First-principles data

We ran r2SCAN meta-GGA on CrAgBaSe3 (P21/m) and found that its electrons per atom (filled shells, Se 4p) is 4.9 and its band centre from the valence band top (filled shells, Se 4p) is -2.84 eV.
When Ti4GeAsN2 (P-6m2) is calculated with r2SCAN meta-GGA, the electrons per atom (filled shells, Ti 3d) is 2.8, the band centre from the Fermi level (filled shells, Ti 3d) is -2.84 eV, the electrons per atom (filled shells, Ge 4s) is 1.5, the band centre from the Fermi level (filled shells, Ge 4s) is -8.96 eV, the electrons per atom (filled shells, Ge 4p) is 2.9 and the band centre from the Fermi level (filled shells, Ge 4p) is -3.35 eV.